DFT results

At the PBEsol level, a (001) superlattice of rutile TiO2 and GeO2 (5 and 1 cation planes in turn, stress-free, space group C2/m, the ideal rutile cell's axes a ≤ b, single domain at 0 K and fixed strain) (remark: the same calculation in r2SCAN+rVV10 missed its lab check; undoped rutile TiO2 comes out much too soft) shows a mean zero-frequency dielectric permittivity ε(0) of 165, a static permittivity ε_⊥ perpendicular to the layers of 205, a static dielectric constant ε_0 in the a direction of 144, a static permittivity in the b direction of 144 and a static dielectric tensor component ε_cc of 205.
According to r2SCAN, monoclinic (P21/c) Hf0.5Zr0.5O2 with Gd on 6.25% of the cation sites and compensating vacancies on 1.56% of the O sites (clamped to the polar phase's (111) plane at +3% biaxial strain, in its own lowest orientation, one quasi-random Hf15Zr15Gd2O63 cell) (remark: not checked against measurements) has a one third of the trace of the static dielectric tensor at fixed strain of 20.0, a strain-clamped static relative permittivity normal to the film, long axis at about 55° and twofold axis at about 55° to the normal, which lies in the obtuse angle of 19.9, a mean optical dielectric constant of 4.74, a lowest eigenvalue of the clamped static dielectric tensor of 16.6, an intermediate principal value of the clamped static dielectric tensor of 20.8 and a maximum principal value of the clamped static dielectric tensor (constant strain) of 22.6.
According to LDA, rutile TiO2 with 1 Ba for Ti and 2 interstitial H in 16 formula units (lowest arrangement found, stress-free, space group P1, the ideal rutile cell's axes a ≤ b, single domain at 0 K and fixed strain) (remark: the same calculation in r2SCAN+rVV10 missed its lab check; the rutile cell is partly reconstructed; the rutile cell can't hold a distortion that may lower it; the cell is polar, so this may be a frozen ferroelectric's response; undoped rutile TiO2 comes out much too soft) has a mean zero-frequency dielectric permittivity ε(0) of 126, a static dielectric constant ε_0 in the a direction of 129, a static permittivity in the b direction of 129 and a static dielectric tensor component ε_cc of 121.
According to r²SCAN+rVV10, tetragonal (P42/nmc) ZrO2 with Cr on 6.25% of the cation sites and compensating vacancies on 1.56% of the O sites (stress-free, one quasi-random Zr30Cr2O63 cell) (remark: this method missed its lab check) has a one third of the trace of the static dielectric tensor at fixed strain of 48.8, a lowest eigenvalue of the clamped static dielectric tensor of 18.8, an intermediate principal value of the clamped static dielectric tensor of 63.4 and a maximum principal value of the clamped static dielectric tensor (constant strain) of 64.2.
At the r²SCAN+rVV10 with PBEsol's Born charges and ε∞ level, perovskite SrTiO3 with 2 Nd for Sr and 1 Sr vacancy in 4 formula units (lowest arrangement found, stress-free, space group Cm, pseudocubic axes a ≤ b ≤ c, single domain at 0 K and fixed strain) (remark: this method missed its lab check; a very soft mode makes the permittivity uncertain along one axis; functionals disagree over twofold along one direction; the cell is polar, so this may be a frozen ferroelectric's response; omits the quantum motion that keeps real SrTiO3 non-polar) shows a mean zero-frequency dielectric permittivity ε(0) of 185, a static dielectric constant ε_0 in the a direction of 328, a static permittivity in the b direction of 106 and a static dielectric tensor component ε_cc of 122.
At the r²SCAN+rVV10 level, tetragonal (P42/nmc) ZrO2 co-doped with La on 12.5% and Ti on 6.25% of the cation sites, with compensating vacancies on 3.12% of the O sites (zero stress, one Zr26La4Ti2O62 special quasirandom structure (SQS)) (remark: this method missed its lab check; the tetragonal cell is distorted, and is tetragonal only on average) shows a one third of the trace of the static dielectric tensor at fixed strain of 35.4, a lowest eigenvalue of the clamped static dielectric tensor of 29.6, an intermediate principal value of the clamped static dielectric tensor of 33.2 and a maximum principal value of the clamped static dielectric tensor (constant strain) of 43.3.
At the LDA level, monoclinic (P21/c) ZrO2 with Al on 3.12% of the cation sites, Y on 3.12% of the cation sites and compensating vacancies on 1.56% of the O sites (stress-free, one quasi-random Zr30AlYO63 cell) shows a one third of the trace of the static dielectric tensor at fixed strain of 19.4, a lowest eigenvalue of the clamped static dielectric tensor of 16.4, an intermediate principal value of the clamped static dielectric tensor of 20.3 and a maximum principal value of the clamped static dielectric tensor (constant strain) of 21.5.
According to r²SCAN+rVV10, polar orthorhombic (Pca21) HfO2 with Mg on 3.12% of the cation sites and compensating vacancies on 1.56% of the O sites ((111) film at +1% biaxial strain, one quasi-random Hf31MgO63 cell) (remark: not checked against measurements) has a one third of the trace of the static dielectric tensor at fixed strain of 21.7, a static relative permittivity ε_r along the film normal at constant strain of 21.1, a mean optical dielectric constant of 4.66, an ε_11^S (static, a = long axis) of 19.0, an ε_22^S (static) of 23.3 and an ε_cc(0) at fixed strain, c being the polar axis of 22.7.
According to HSE06, tetragonal (P42/nmc) Hf0.5Zr0.5O2:Dy with Dy at a cation-site fraction of 12.5% and compensating V_O at an O-site fraction of 3.12% (zero stress, one Hf14Zr14Dy4O62 special quasirandom structure (SQS)) (remark: the same calculation in r2SCAN+rVV10 missed its lab check; the tetragonal cell is distorted, and is tetragonal only on average; nearer to cubic than to tetragonal) has a one third of the trace of the static dielectric tensor at fixed strain of 30.2, a lowest eigenvalue of the clamped static dielectric tensor of 25.4, an intermediate principal value of the clamped static dielectric tensor of 31.0 and a maximum principal value of the clamped static dielectric tensor (constant strain) of 34.2.
According to LDA, tetragonal (P42/nmc) ZrO2 with uncompensated vacancies on 6.25% of the O sites (stress-free, Zr32O60 cell) (remark: the same calculation in r2SCAN+rVV10 missed its lab check; the gap is narrow, which makes responses unsure) has a one third of the trace of the static dielectric tensor at fixed strain of 39.9, a lowest eigenvalue of the clamped static dielectric tensor of 21.2, an intermediate principal value of the clamped static dielectric tensor of 49.0 and a maximum principal value of the clamped static dielectric tensor (constant strain) of 49.5.
At the LDA level, tetragonal (P42/nmc) ZrO2 with Ga on 12.5% of the cation sites and compensating vacancies on 3.12% of the O sites (clamped to the polar phase's (111) plane at +2% biaxial strain, in its own lowest orientation, one quasi-random Zr28Ga4O62 cell) (remark: the same calculation in r2SCAN+rVV10 missed its lab check; the tetragonal cell is distorted, and is tetragonal only on average) shows a one third of the trace of the static dielectric tensor at fixed strain of 29.1, a static relative permittivity perpendicular to the film plane, strain held fixed, 4-fold axis inclined about 55° to the normal of 28.6, a lowest eigenvalue of the clamped static dielectric tensor of 22.4, an intermediate principal value of the clamped static dielectric tensor of 31.9 and a maximum principal value of the clamped static dielectric tensor (constant strain) of 33.0.
At the r²SCAN+rVV10 level, polar orthorhombic (Pca21) HfO2 with Y on 6.25% of the cation sites and Ta on 6.25% of the cation sites (stress-free, one quasi-random Hf28Y2Ta2O64 cell) shows a one third of the trace of the static dielectric tensor at fixed strain of 21.6, an ε_11^S (static, a = long axis) of 19.3, an ε_22^S (static) of 23.6 and an ε_cc(0) at fixed strain, c being the polar axis of 22.0.
According to LDA, tetragonal (P42/nmc) ZrO2 (clamped to the polar phase's (101) plane at -1% biaxial strain, in its own lowest orientation) (remark: the same calculation in r2SCAN+rVV10 missed its lab check) has a one third of the trace of the static dielectric tensor at fixed strain of 37.2, a static relative permittivity perpendicular to the film plane, strain held fixed, 4-fold axis inclined about 45° to the normal of 34.3, a lowest eigenvalue of the clamped static dielectric tensor of 20.1, an intermediate principal value of the clamped static dielectric tensor of 44.0 and a maximum principal value of the clamped static dielectric tensor (constant strain) of 47.5.
At the PBEsol level, rutile-type TiO2 with 1 Hf substituted for Ti per 8 formula units ((101) film coherently strained to RuO2, space group P-1, ideal rutile axes, single domain, T = 0 K, constant strain) (remark: the same calculation in r2SCAN+rVV10 missed its lab check; a very soft mode makes the permittivity uncertain normal to the film; for one orientation of the dopants; undoped rutile TiO2 comes out much too soft) shows a mean zero-frequency dielectric permittivity ε(0) of 268, a zero-frequency dielectric constant for E ⊥ film plane of 520, a static dielectric constant ε_0 in the a direction of 251, a static permittivity in the b direction of 149 and a static dielectric tensor component ε_cc of 404.
According to PBEsol, monoclinic (P21/c) ZrO2 with Se on 1.56% of the anion sites (fully relaxed Zr32O63Se supercell) has a one third of the trace of the static dielectric tensor at fixed strain of 21.8, a lowest eigenvalue of the clamped static dielectric tensor of 17.6, an intermediate principal value of the clamped static dielectric tensor of 22.6 and a maximum principal value of the clamped static dielectric tensor (constant strain) of 25.1.
According to LDA, tetragonal (P42/nmc) ZrO2:Nd with Nd at a cation-site fraction of 18.8% and compensating V_O at an O-site fraction of 4.69% (zero stress, one Zr26Nd6O61 special quasirandom structure (SQS)) (remark: the same calculation in r2SCAN+rVV10 missed its lab check; the tetragonal cell is distorted, and is tetragonal only on average; nearer to cubic than to tetragonal) has a one third of the trace of the static dielectric tensor at fixed strain of 38.9, a lowest eigenvalue of the clamped static dielectric tensor of 27.9, an intermediate principal value of the clamped static dielectric tensor of 31.4 and a maximum principal value of the clamped static dielectric tensor (constant strain) of 57.4.
At the LDA level, (Y, F) co-substituted perovskite CaTiO3 (1 Y on Ti sites and 1 F on O sites per 8 formula units) (0 K clamped monodomain response, lowest-energy atomic arrangement found, zero-stress geometry in P1, axes a_pc ≤ b_pc ≤ c_pc) (remark: the same calculation in r2SCAN+rVV10 missed its lab check; the cell is polar, so this may be a frozen ferroelectric's response; r2SCAN+rVV10 overestimates undoped CaTiO3's permittivity) shows a mean zero-frequency dielectric permittivity ε(0) of 70.5, a static dielectric constant ε_0 in the a direction of 66.9, a static permittivity in the b direction of 84.7 and a static dielectric tensor component ε_cc of 59.9.
At the LDA level, Ca-alloyed SrHfO3 perovskite with 6 Ca on the Sr sublattice per 8 formula units (single-domain crystal at 0 K modeled by one zero-stress SQS, strain held fixed, space group P21/m, pseudocubic lattice constants a ≤ b ≤ c) (remark: the same calculation in r2SCAN+rVV10 missed its lab check) shows a mean zero-frequency dielectric permittivity ε(0) of 28.4, a static dielectric constant ε_0 in the a direction of 35.5, a static permittivity in the b direction of 26.4 and a static dielectric tensor component ε_cc of 23.2.
According to HSE06, polar o-HfO2 with 12.5% of the cations replaced by Fe and 3.12% of the O sites left vacant as compensation (zero stress, one Hf28Fe4O62 special quasirandom structure (SQS)) has a one third of the trace of the static dielectric tensor at fixed strain of 22.4, an ε_11^S (static, a = long axis) of 19.2, an ε_22^S (static) of 22.8 and an ε_cc(0) at fixed strain, c being the polar axis of 25.3.
At the r²SCAN+rVV10 level, ZrO2 with the monoclinic P21/c structure and dual cation substitution by La (6.25%) and Mo (3.12%) (zero stress, one Zr29La2MoO64 special quasirandom structure (SQS)) shows a one third of the trace of the static dielectric tensor at fixed strain of 21.5, a lowest eigenvalue of the clamped static dielectric tensor of 17.1, an intermediate principal value of the clamped static dielectric tensor of 22.7 and a maximum principal value of the clamped static dielectric tensor (constant strain) of 24.6.
At the LDA level, anatase TiO2 with 4 Si for Ti in 8 formula units (one quasi-random cell, stress-free, space group P2221, the ideal anatase cell's axes a ≤ b, single domain at 0 K and fixed strain) (remark: the same calculation in r2SCAN+rVV10 missed its lab check; a very soft mode makes the permittivity uncertain along one axis) shows a mean zero-frequency dielectric permittivity ε(0) of 18.5, a static dielectric constant ε_0 in the a direction of 20.7, a static permittivity in the b direction of 20.7 and a static dielectric tensor component ε_cc of 14.2.
At the r²SCAN+rVV10 level, polar orthorhombic (Pca21) ZrO2 with Mo on 12.5% of the cation sites and compensating vacancies on 6.25% of the cation sites (stress-free, one quasi-random Zr26Mo4O64 cell) shows a one third of the trace of the static dielectric tensor at fixed strain of 30.2, an ε_11^S (static, a = long axis) of 22.6, an ε_22^S (static) of 30.9 and an ε_cc(0) at fixed strain, c being the polar axis of 36.9.
According to LDA, perovskite SrHfO3 with 1 N for O and 1 F for O in 8 formula units (lowest arrangement found, stress-free, space group P1, pseudocubic axes a ≤ b ≤ c, single domain at 0 K and fixed strain) (remark: the same calculation in r2SCAN+rVV10 missed its lab check) has a mean zero-frequency dielectric permittivity ε(0) of 26.8, a static dielectric constant ε_0 in the a direction of 27.4, a static permittivity in the b direction of 26.0 and a static dielectric tensor component ε_cc of 27.0.
According to r²SCAN+rVV10, polar orthorhombic (Pca21) HfO2 with Al on 6.25% of the cation sites and compensating vacancies on 1.56% of the O sites, with the dopants filling adjacent cation planes in turn, normal to the polar phase's c axis (stress-free, Hf30Al2O63 cell) has a one third of the trace of the static dielectric tensor at fixed strain of 21.2, an ε_11^S (static, a = long axis) of 18.7, an ε_22^S (static) of 22.6 and an ε_cc(0) at fixed strain, c being the polar axis of 22.4.